DFT results

- NbTiGe (space group I4/mmm), in the unit cell of HfTiGe: r2SCAN meta-GGA mean nearest-neighbor separation 2.724 angstrom, average Nb-site bond length (5 nearest neighbors) 2.757 angstrom
- ZnFeP2O7 (space group P1): r2SCAN meta-GGA (remark: doubtful: the cell and its end members may not have kept one structure) energy of mixing ΔE_mix (reference states: Fe2P2O7 and Zn2P2O7, both in space group C2/m) -18.80 meV per atom